Simulation summary

## adsorbate-free GaN(10-10), neutral As atom on N's site, in-plane supercell area 1.32 nm²
r²SCAN+rVV10 results
⟨d(As–host)⟩ for the bonds of As in the top atomic layer: 2.39 Å
mean As–host bond distance with As in the 2nd atomic layer: 2.31 Å
average bond length between As in the third atomic layer and its host neighbors: 2.29 Å
mean As–host nearest-neighbor distance in the fourth atomic layer: 2.26 Å
mean As-host bond distance (As in the 6th atomic layer): 2.25 Å